Calculated properties

MgCdSe2 [P3m1], (11-20) surface, 10.7 Å film
functional: DFT-LDA
calculated minimum direct energy gap: 1.925 eV

Ir5Sn7 [I4mm, tetragonal], antimony incorporated on the tin sublattice (Sb_{Sn}) (site 2 of 3), 4.76% Sb
functional: DFT (PBE)
remark: doubtful
near-Fermi-level density of states (DOS, window half-width ≈ 0.4 eV): 0.343 states/eV per atom

alpha-cristobalite silicon dioxide [P4_12_12, tetragonal], (001) facet, 8.9 Å film
functional: DFT-LDA
CBM depth below vacuum: 4.89 eV
measured: SiO2 (amorphous): electron affinity 0.9 eV (298 K)

TiSn3S4Te3Se [Cm]
functional: TPSS
remark: doubtful: it includes the strain energy of another functional's geometry
E_mix (ref. TiSn3S4Te4 and TiSn3S4Se4, both C2/m): 7.694 meV/atom